We ran rev-vdW-DF2 on ordered GeS0.5Se0.5 (space group Pmn21, #31) (-3% isotropic strain within the (010) plane) and found that its longest distance from Ge to its first shell of neighbours is 2.623 Å and its strain normal to the (010) plane is 0.945 %. When PdIr3GeSi (space group Pmma, #51) is calculated with PBE, the longest distance from Ge to its first shell of neighbours is 2.819 Å. When Ca6SiGeO2 (space group Imm2) (+2.4% uniaxial strain along [100]) is calculated with PBE, the longest distance from Ge to its first shell of neighbours is 3.615 Å and the mean transverse strain is -0.396 %. When Sr6SiGeO2 (space group Pmma) (+0.8% biaxial strain in the (001) plane) is calculated with PBE, the longest distance from Ge to its first shell of neighbours is 3.335 Å and the strain normal to the (001) plane is -0.434 %. When TiVGe2 (space group Pmmm, #47) (at p = 4.5 GPa) is calculated with PBEsol, the longest distance from Ge to its first shell of neighbours is 2.896 Å and the change in volume is -2.966 %. We ran PBE on GeSi2O6 (space group C2, #5) (+2% isotropic strain within the (001) plane) and found that its longest distance from Ge to its first shell of neighbours is 1.755 Å and its strain normal to the (001) plane is -0.767 %. We ran PBEsol on GeSiN2O (space group Cm) (-1% biaxial strain in the (001) plane) and found that its longest distance from Ge to its first shell of neighbours is 1.834 Å and its strain normal to the (001) plane is 0.225 %. We ran PBEsol on In2GeHfO7 (space group Cm, #8) (-1.5% isotropic strain within the (001) plane) and found that its longest distance from Ge to its first shell of neighbours is 1.787 Å and its strain normal to the (001) plane is 1.607 %. We ran PBEsol on IrNiGeSi (space group Pm, #6) (-1.5% isotropic strain within the (001) plane) and found that its longest distance from Ge to its first shell of neighbours is 2.755 Å and its strain normal to the (001) plane is 1.671 %. We ran PBEsol on TiGe2O6 (space group C2, #5) (uniaxial strain ∥ [001]: -3%) and found that its longest distance from Ge to its first shell of neighbours is 1.762 Å and its mean transverse strain is 0.693 %. When Ni5Ge3 (space group C2/c, #15) (-1% isotropic strain within the (100) plane) is calculated with PBEsol, the longest distance from Ge to its first shell of neighbours is 2.662 Å and the strain normal to the (100) plane is 1.012 %. When ordered GeS0.25Se0.5Te0.25 (space group Pm, #6) (uniaxial strain ∥ [010]: +1.5%) is calculated with rev-vdW-DF2, the longest distance from Ge to its first shell of neighbours is 2.793 Å and the mean transverse strain is -0.624 %. We ran PBEsol on ordered Ge0.4375Si0.5625 (space group Pm, #6) (+2.4% isotropic strain within the (010) plane) and found that its longest distance from Ge to its first shell of neighbours is 2.508 Å and its strain normal to the (010) plane is -1.053 %. We ran PBEsol on ordered Zr0.5Ti0.5Si0.5Ge0.5 (space group Pmm2, #25) (uniaxial strain ∥ [100]: -3%) and found that its longest distance from Ge to its first shell of neighbours is 3.077 Å and its mean transverse strain is 1.170 %. We ran PBEsol on ordered NiGe0.5Si0.5 (space group P21/m, #11) (+1% isotropic strain within the (001) plane) and found that its longest distance from Ge to its first shell of neighbours is 2.800 Å and its strain normal to the (001) plane is -1.028 %. We ran rev-vdW-DF2 on ordered Sn0.75Ge0.25O (space group C2/m, #12) (at p = 4.5 GPa) and found that its longest distance from Ge to its first shell of neighbours is 1.919 Å and its change in volume is -11.53 %. We ran r²SCAN on VGeSi (space group Fdd2, #43) (uniaxial strain ∥ [100]: +0.75%) and found that its longest distance from Ge to its first shell of neighbours is 2.796 Å and its mean transverse strain is -0.137 %. When Si4C3Ge (space group Amm2, #38) is calculated with r²SCAN, the longest distance from Ge to its first shell of neighbours is 2.221 Å. We ran PBE on GeTiO3 (space group Amm2, #38) (at p = 4 GPa) and found that its longest distance from Ge to its first shell of neighbours is 1.937 Å and its change in volume is -4.342 %. When Pb4C3Ge (space group Amm2, #38) (uniaxial strain ∥ [001]: -1%) is calculated with PBEsol, the longest distance from Ge to its first shell of neighbours is 2.597 Å and the mean transverse strain is 0.342 %. When ordered Sn0.5Ge0.5O2 (space group P21/c, #14) (+0.75% isotropic strain within the (100) plane) is calculated with PBE, the longest distance from Ge to its first shell of neighbours is 2.004 Å and the strain normal to the (100) plane is -0.507 %. We ran PBEsol on CaLaPd4Ge4 (space group C2/m, #12) (uniaxial strain ∥ [010]: +1.5%) and found that its longest distance from Ge to its first shell of neighbours is 2.545 Å and its mean transverse strain is -0.457 %. When ordered Ge1.5Si1.5N4 (space group Imm2, #44) is calculated with PBE, the longest distance from Ge to its first shell of neighbours is 2.014 Å. We ran PBE on ZrMo3Fe3Ge6 (space group Cmm2) (remark: not the ground state) and found that its longest distance from Ge to its first shell of neighbours is 2.892 Å. We ran PBE+D3(BJ) on Ge5SiP6 (space group Cm, #8) (uniaxial strain ∥ [100]: +1.2%) and found that its longest distance from Ge to its first shell of neighbours is 2.483 Å and its mean transverse strain is -0.118 %. When CoNi3Ge2Si2 (space group Pm, #6) (+1.5% isotropic strain within the (001) plane) is calculated with PBEsol, the longest distance from Ge to its first shell of neighbours is 2.794 Å and the strain normal to the (001) plane is -1.454 %. When ordered Si0.375Ge0.625 (space group Pmm2, #25) is calculated with r²SCAN, the longest distance from Ge to its first shell of neighbours is 2.445 Å. We ran PBEsol on GeSiO4 (space group P21) (-1% biaxial strain in the (001) plane) and found that its longest distance from Ge to its first shell of neighbours is 1.756 Å and its strain normal to the (001) plane is 0.115 %. We ran PBEsol on Ge2BiSb3Te8 (space group Cm, #8) (uniaxial strain ∥ [100]: -1.6%) and found that its longest distance from Ge to its first shell of neighbours is 3.403 Å and its mean transverse strain is 0.414 %. We ran r²SCAN on MnP-type platinum monogermanide and found that its longest distance from Ge to its first shell of neighbours is 2.684 Å. We ran r²SCAN on ordered Sn0.3125Ge0.6875 (space group Pm, #6) (+0.8% isotropic strain within the (001) plane) and found that its longest distance from Ge to its first shell of neighbours is 2.670 Å and its strain normal to the (001) plane is -0.279 %. We ran PBEsol on PdNiGe2 (space group Pmc21, #26) (uniaxial strain ∥ [010]: -2.25%) and found that its longest distance from Ge to its first shell of neighbours is 2.891 Å and its mean transverse strain is 0.855 %.